compound  symmetry  lab value  method  result
orthorhombic Cs7Cu2Cl11  No. 25  -  r²SCAN+rVV10  maximum local moment m_max 0.58 μB; spontaneous magnetization 0.00 T; energetic preference for ferromagnetism over the lowest-lying alternative ordering -1 meV per magnetic atom
Li3CaMnN3  R-3  -  r²SCAN+rVV10  maximum local moment m_max 1.61 μB; spontaneous magnetization 0.00 T; energetic preference for ferromagnetism over the lowest-lying alternative ordering -95.1 meV per magnetic atom
tetragonal Fe2RhP  No. 82  -  r2SCAN meta-GGA  maximum local moment m_max 2.68 μB; spontaneous magnetization 1.25 T; abs(P(EF)) 33 %; energetic preference for ferromagnetism over the lowest-lying alternative ordering 23.3 meV per magnetic atom
La2NiCrO6  P21/c  -  r²SCAN+U  maximum local moment m_max 1.75 μB; spontaneous magnetization 0.40 T; energetic preference for ferromagnetism over the lowest-lying alternative ordering 3 meV per magnetic atom
rhombohedral La2TiVO6  No. 148  -  r2SCAN meta-GGA  maximum local moment m_max 1.86 μB; spontaneous magnetization 0.00 T; energetic preference for ferromagnetism over the lowest-lying alternative ordering -41 meV per magnetic atom
tetragonal Cs2AgMnF6  No. 139  -  r²SCAN+U  maximum local moment m_max 3.34 μB; spontaneous magnetization 0.27 T; energetic preference for ferromagnetism over the lowest-lying alternative ordering 5 meV per magnetic atom
tetragonal Hf5CoIn3  No. 107  -  r2SCAN meta-GGA  maximum local moment m_max 1.37 μB; spontaneous magnetization 0.06 T; abs(P(EF)) 10 %; energetic preference for ferromagnetism over the lowest-lying alternative ordering 0.3 meV per magnetic atom
monoclinic Cs4Pu3O12  No. 12  -  r2SCAN meta-GGA  maximum local moment m_max 1.72 μB; spontaneous magnetization 0.00 T
Ba3SnN  P63/mmc  -  r²SCAN+rVV10  maximum local moment m_max 0.38 μB; spontaneous magnetization 0.06 T; abs(P(EF)) 48 %; energetic preference for ferromagnetism over the lowest-lying alternative ordering 7 meV per magnetic atom
antifluorite K2ReCl6  -  ordered moment = 2.6 μB (for Re, neutron diffraction)  r²SCAN+rVV10  maximum local moment m_max 1.81 μB; spontaneous magnetization 0.00 T; energetic preference for ferromagnetism over the lowest-lying alternative ordering -18.4 meV per magnetic atom
cubic ScWF6  No. 225  -  r2SCAN meta-GGA  maximum local moment m_max 1.44 μB; spontaneous magnetization 0.00 T; energetic preference for ferromagnetism over the lowest-lying alternative ordering -11 meV per magnetic atom
BeMn(OH)4  P21  -  GGA-PBE  maximum local moment m_max 3.96 μB; spontaneous magnetization 0.00 T; energetic preference for ferromagnetism over the lowest-lying alternative ordering -4 meV per magnetic atom